Calculated properties

Within HSE06 hybrid DFT, the oxygen vacancy near the interface between amorphous Al$_{2}$O$_{3}$ and ZnO(11$\bar{2}$0) (a-Al$_{2}$O$_{3}$ side, 2.3 Å from interface 2, site with 3 Al nearest neighbors) (remark: one site in one model) is found to have a net magnetic moment (spin only) in charge state 0 of 0.00 μB and a minimum aluminum–aluminum separation across the vacancy in the 0 charge state of 3.32 Å.